Computed values

## Si(100)-(2×1) with coadsorbed NH2 and H (one pair per dimer, all NH2 along one edge of the dimer row), band of the rock of NH2 bonded to Si (the higher in wavenumber of 2 such; one mode per cell) at the reacting site after the step N-H* + MoO2Cl2 → N-MoO2Cl* + HCl, 1.2 nm² cell
rev-vdW-DF2 results
remark: the product may have lower forms
harmonic frequency ω: 856 cm⁻¹

## β-Si3N4(0001) (NH2: 6.0 nm⁻², NH: 6.0 nm⁻²), band of the antisymmetric N-H stretch of NH2 bonded to Si (one mode per cell) at the reacting site before the step N-MoF5* + NH3 → N-MoF4(NH2)* + HF (earlier: MoF6 binds at N-H and loses F as HF; one surface proton had also moved), 1.5 nm² cell
DFT (PBEsol) results
remark: such values missed their lab check in r2SCAN+rVV10
harmonic frequency ω: 3504 cm⁻¹

## alpha-quartz O2Si (#154), H–O defect pair (H_{i}–O_{i}), charge 0, C1 symmetry, local vibrational mode: the 2nd highest of 2, a bend or wag of H across its bond to O, in a phonon gap
HSE06 at r²SCAN's lattice results
remark: its lab check passed, but had no case like this
harmonic frequency ω: 993 cm⁻¹

## hydroxylated monoclinic HfO2(-111), with 2.3 terminal OH and 2.3 bridging OH per nm², band of the Hf-O stretch of OH bonded to Hf (mixed with the torsion of OH bonded to Hf; one mode per cell) at the reacting site before the step OH* + aniline → NHPh* + H2O, 1.3 nm² cell
DFT (PBEsol) results
remark: such values missed their lab check in r2SCAN+rVV10
harmonic frequency ω: 508 cm⁻¹